Simulation summary

Crystal  System  Method  Remark  Result
SiO2(101) surface (α-cristobalite) bearing 4.9 OH/nm² as single silanols  reaction O-W(NtBu)2(NMe2)* + H2O → O-W(NtBu)2(OH)* + HNMe2 (co-reactant's ligand exchange; following O-H* + W(NtBu)2(NMe2)2 → O-W(NtBu)2(NMe2)* + HNMe2; the grafted W is bonded to one O of the surface), slab model with a 1.63 nm² lateral cell  transition-state theory on rev-vdW-DF2//r2SCAN+rVV10  r2SCAN+rVV10 missed its lab check on barriers; the products lie above the transition state  log10 of the rate of crossing the barrier in s⁻¹ (from the gas at 1 Torr, per free site, 100 °C) 2.7; log10 of the rate of crossing the barrier in s⁻¹ (from the gas at 1 Torr, per free site, 200 °C) 2.3; log10 of the rate of crossing the barrier in s⁻¹ (from the gas at 1 Torr, per free site, 300 °C) 2.1; log10 of the rate of crossing the barrier in s⁻¹ (from the gas at 1 Torr, per free site, 400 °C) 1.9; log10 of the rate constant of crossing the barrier in s⁻¹ (from the adsorbed state, 100 °C) 5.0; log10 of the rate constant of crossing the barrier in s⁻¹ (from the adsorbed state, 200 °C) 6.4
Si(110), with one H on each top Si atom  etch step (*Si)(*SiH)2SiH + HF(g) → (*SiH)2SiHF + *SiH (HF breaking the Si-Si back bond), 1.25 nm² cell  transition-state theory on HSE06-D3(BJ)//r2SCAN+rVV10  r2SCAN+rVV10 missed its lab check on barriers  log10 of the rate of crossing the barrier in s⁻¹ (from the gas at 1 Torr, per free site, 25 °C) -27.3; log10 of the rate of crossing the barrier in s⁻¹ (from the gas at 1 Torr, per free site, 250 °C) -14.1; log10 of the rate of crossing the barrier in s⁻¹ (from the gas at 1 Torr, per free site, 600 °C) -7.1; log10 of the rate constant of crossing the barrier in s⁻¹ (from the adsorbed state, 25 °C) -20.8
clean Si(001) 2×1  reaction SiH3Cl(g) → SiH2Cl* + H* (dissociative adsorption; SiH2Cl goes to the Ge atom and H to the Si atom) at neighbouring atoms of two dimers in one row (bare Si and bare Ge), slab model with a 2.36 nm² lateral cell  transition-state theory on rev-vdW-DF2//r2SCAN+rVV10  r2SCAN+rVV10 missed its lab check on barriers; a state with two lone dangling bonds may have a lower, spin-polarized form  log10 of the rate of crossing the barrier in s⁻¹ (from the gas at 1 Torr, per free site, 400 °C) 1.0; log10 of the rate of crossing the barrier in s⁻¹ (from the gas at 1 Torr, per free site, 600 °C) 1.2; log10 of the rate of crossing the barrier in s⁻¹ (from the gas at 1 Torr, per free site, 800 °C) 1.4; log10 of the rate of crossing the barrier in s⁻¹ (from the gas at 1 Torr, per free site, 1000 °C) 1.5; log10 of the rate constant of crossing the barrier in s⁻¹ (from the adsorbed state, 400 °C) 8.2; log10 of the rate constant of crossing the barrier in s⁻¹ (from the adsorbed state, 600 °C) 9.0